Within r²SCAN, monoclinic NiSnP in P21/c is found to have a main component Vzz of the EFG tensor at Ni of -3.22 ×10²¹ V/m², an EFG asymmetry parameter η at the Ni site of 0.23, an absolute value of eQV_zz/h at the nickel nucleus of 12.6 MHz, a highest ν_NQR(Ni) of 6.35 MHz, a main component Vzz of the EFG tensor at Sn of 7.35 ×10²¹ V/m² and an EFG asymmetry parameter η at the Sn site of 0.61.

Within r2SCAN+rVV10, Ta3VSe8 in R-3m is found to have a DOS at EF with SOC of 0.34 per eV per atom.

Within r²SCAN, cubic Ti2MnPt in Fm-3m is found to have an absorption cross section per particle volume (C_abs/V) for a small sphere immersed in water, 400 to 700 nm of 18 μm²/μm³ and an absorption cross section per particle volume (C_abs/V) for a small sphere immersed in water, 700 to 1350 nm of 4.7 μm²/μm³.

Within r2SCAN+rVV10, C18H28N2O9 in C2 is found to have a main component Vzz of the EFG tensor at N of 2.37 ×10²¹ V/m², an EFG asymmetry parameter η at the N site of 0.21, an absolute value of eQV_zz/h at the nitrogen nucleus of 1.17 MHz and a highest ν_NQR(N) of 0.939 MHz.

monoclinic KMo2O2(PO4)(P2O7) in C2/c was studied in r2SCAN+U, where its average Bader volume per K atom equals 21.9 Å^3, its average Bader volume per Mo atom equals 9.9 Å^3, its average Bader volume per P atom equals 2.8 Å^3 and its average Bader volume per O atom equals 16.2 Å^3.

Within r²SCAN, orthorhombic Ni4Pd in Immm is found to have a d ln M/d ln V of 0.64 and a bulk modulus B of 206 GPa.

Within HSE, monoclinic SrAg2TeO6 in P21/c is found to have a calculated Eg^dir of 1.74 eV and a calculated band gap with SOC of 1.66 eV.

tetragonal LaNbRuGe2 in I-4m2 was studied in r²SCAN, where its main component Vzz of the EFG tensor at Ge equals -8.82 ×10²¹ V/m², its EFG asymmetry parameter η at the Ge site equals 0.99, its absolute value of eQV_zz/h at the germanium nucleus equals 41.8 MHz and its highest ν_NQR(Ge) equals 6.38 MHz.

SnV4S8 in F-43m was studied in r²SCAN, where its E above hull equals 12 meV per atom, its cohesive energy (E_coh) equals 4.56 eV atom⁻¹, its density ρ equals 3.86 g/cm^3 and its formation energy per atom including spin-orbit coupling equals -1.052 eV atom⁻¹.

rhombohedral Y8AuGe3Te4 in R-3m was studied in r2SCAN+rVV10, where its reflectance trough wavelength equals 490 nm and its R at the reflectance dip equals 32 %.

Within r²SCAN, B2 ScPt is found to have a R at λ = 450 nm of 12 %, a R at λ = 550 nm of 56 %, a R at λ = 633 nm of 64 % and a R at λ = 650 nm of 64 %.

Within r2SCAN+rVV10, Na2ReBr6 in R-3 is found to have an average Bader volume per Na atom of 9.6 Å^3, an average Bader volume per Re atom of 15.0 Å^3 and an average Bader volume per Br atom of 36.7 Å^3.